{"formula": "Ir2CoPdSi2 (iridium cobalt palladium silicide)", "sg": "P3m1", "xc": "PET-OMat-S (machine-learned potential)", "bulk elastic modulus [GPa]": 215}
{"formula": "KIrTe2 (potassium iridium telluride)", "sg": "P-3m1", "xc": "GAM", "bulk elastic modulus [GPa]": 41}
{"formula": "intermetallic NbRuCo4", "sg": "F-43m", "xc": "PBEsol", "bulk elastic modulus [GPa]": 240}
{"formula": "intermetallic CuMg5", "sg": "P4/mmm", "xc": "SevenNet-0 (machine-learned potential)", "bulk elastic modulus [GPa]": 46}